With PET-OMat-S (machine-learned potential), we obtain for the point defect Ta_Ti in r-TiAl2 (substitution level 1/8) a ΔE_sub of 0.56 eV. Calculations on the point defect As_Te in NiAs-type magnesium telluride in P63/mmc (substitution level 1/24) with HSE06 (remark: doubtful: it includes the strain energy of another functional's geometry) yield a ΔE_sub of 1.93 eV. Calculations on iron (001) in Fm-3m (10.2 Å thin film) with PBEsol yield a mean NN distance of 2.399 Å, a film thickness (nucleus to nucleus) of 9.122 Å and a shortest interatomic distance d_min of 2.353 Å. With HSE06, we obtain for Pd3Cu7 (100) in C2/m (19.3 Å thin film) a mean density of states in a window of roughly ±0.2 eV centred on EF of 0.195 states/eV per atom. Calculations on Fe3Ge2 in R-3m with vdW-DF-cx (remark: doubtful: it includes the strain energy of another functional's geometry) yield a formation energy per atom of -0.10 eV/atom. Calculations on La2Ni2GeSi in P-6m2 with MACE-MPA-0 (machine-learned potential) yield a formation energy per atom of -0.72 eV/atom. With PBEsol+DMFT, we obtain for the point defect Ni_Zn in ZnIn2S2Se2 in P1 (substitution level 1/5) a max. long-lived d moment (PM state) of 1.842 μB and a highest instantaneous on-site magnetic moment of the d electrons of 1.901 μB. Calculations on a neutral Pt vacancy in Mo5Pt4 in I4/mmm (27-atom cell) with LDA yield a mean density of states in a window of roughly ±0.4 eV centred on EF of 0.879 states/eV per atom. With HSE06, we obtain for Pd substituting for Pt (site 4 of 5) in Pt5Cu3 in P1 (1 in 15) (remark: doubtful: it includes the strain energy of another functional's geometry) a ΔE_sub of 0.03 eV. With r2SCAN+D3(BJ)-ATM, we obtain for the point defect La_Ba in BaSF in C2/m (substitution level 1/8) a ΔE_sub of -0.33 eV. With r2SCAN, we obtain for the point defect Cd_In in SrIn2P2 in R-3m (substitution level 1/14) a calculated largest energy gap near the Fermi level of 0.548 eV and a calculated electronic gap between occupied and empty levels of 0.000 eV. With PBEsol, we obtain for CaRhSb2 in R3m a lowest zone-centre optic mode frequency (negative when imaginary) of 127.9 1/cm.